First-principles data

formula & space group & system & functional & result \\
\hline
BaHfAs$_{2}$O$_{8}$ & No. 147 & As-site Bi, 1 of 6 replaced & r2SCAN & calculated widest band gap in the vicinity of the Fermi level 2.458 eV; calculated electronic gap between occupied and empty levels 2.342 eV \\
CaMoO$_{4}$ & No. 141 & (110)-oriented surface, film thickness 5.2 Å & MS1 & electron affinity χ 3.29 eV \\